Calculated properties

Calculations on Pb2ZnO2Cl2 (C2/m) with HSE06 yield a computed band-gap energy of 3.53 eV.
With HISS, we obtain for triclinic C3Se8 (P-1) (under 1 GPa) a computed minimum direct band gap of 2.301 eV and a hole effective mass (harmonic mean over directions) of 0.864 m₀.